crystal  method  remark  result
P63/mmc Ti(0001) on F-43m AlSb(111)B  r2SCAN+rVV10  this method failed a lab check: work of separation  work of separation 3.01 J/m²
SrCl<sub>2</sub>(111) [Fm-3m] on a HgI<sub>2</sub>(001) [P4<sub>2</sub>/nmc] substrate  r2SCAN+rVV10  -  work of separation 0.207 J/m²; shortest distance across 3.54 Å; interface dipole 0.259 eV
W(110) deposited on LaPO<sub>4</sub>(010) (monazite type)  r2SCAN+rVV10  this method failed a lab check: a work of adhesion's change between two substrates  work of separation 0.970 J/m²; work of adhesion (at most twice the metal's surface energy) 0.973 J/m²; contact angle 139 degrees
Fm-3m BaF2(111) on Fm-3m PbSe(100), fit 4  r2SCAN+rVV10  -  work of separation 0.326 J/m²; shortest distance across 2.77 Å; interface dipole -0.291 eV
Fm-3m NaCl(100) on P21/c Ca3WO6(001)  r2SCAN+rVV10  -  work of separation 0.972 J/m²; shortest distance across 2.25 Å; interface dipole 0.517 eV
SrTiO<sub>3</sub>(100) [Pm-3m] on a GaP(100) [F-43m] substrate, coincidence cell 2  r2SCAN+rVV10  -  work of separation 1.34 J/m²; shortest distance across 1.88 Å; interface dipole -0.201 eV
TiO<sub>2</sub>(100) [P4<sub>2</sub>/mnm] on a MoSe<sub>2</sub>(0001) [P6<sub>3</sub>/mmc] substrate, coincidence cell 2  r2SCAN+rVV10  -  work of separation 0.299 J/m²; shortest distance across 3.13 Å; interface dipole 0.351 eV
MoTe<sub>2</sub>(0001) [P6<sub>3</sub>/mmc] on a RbN<sub>3</sub>(100) [I4/mcm] substrate  r2SCAN+rVV10  -  work of separation 0.264 J/m²; shortest distance across 3.48 Å; interface dipole 0.172 eV
NaCl(100) [Fm-3m] on a Sr<sub>3</sub>Sn<sub>2</sub>O<sub>7</sub>(100) [Cmcm] substrate  r2SCAN+rVV10  -  work of separation 0.923 J/m²; shortest distance across 2.35 Å; interface dipole 1.18 eV
Cu<sub>2</sub>GeS<sub>3</sub>(010) [Cc] on a CsF(110) [Fm-3m] substrate  r2SCAN+rVV10  -  work of separation 0.577 J/m²; shortest distance across 1.79 Å; interface dipole 2.25 eV
Bi(01-12) [R-3m] on a MgTe(10-10) [P6<sub>3</sub>mc] substrate  r2SCAN+rVV10  this method failed a lab check: work of separation  work of separation 0.346 J/m²
Fd-3m Si(100) on Cmcm Gd3NbO7(010)  r2SCAN+rVV10  -  work of separation 1.31 J/m²; shortest distance across 1.67 Å; interface dipole 1.28 eV
In(110) [I4/mmm] on a CdO(100) [Fm-3m] substrate, coincidence cell 2  r2SCAN+rVV10  this method failed a lab check: work of separation  work of separation 0.992 J/m²
Cmce Ba2PdF6(100) on P4/nmm PrOCl(001)  r2SCAN+rVV10  -  work of separation 1.02 J/m²; shortest distance across 2.41 Å; interface dipole -1.44 eV
Hf<sub>3</sub>Al<sub>3</sub>C<sub>5</sub>(0001) [P6<sub>3</sub>/mmc] on a ZnSe(110) [F-43m] substrate  r2SCAN+rVV10  this method failed a lab check: work of separation  work of separation 1.49 J/m²
In(101) [I4/mmm] on a CuScS<sub>2</sub>(11-20) [P3m1] substrate, coincidence cell 2  r2SCAN+rVV10  this method failed a lab check: work of separation  work of separation 0.728 J/m²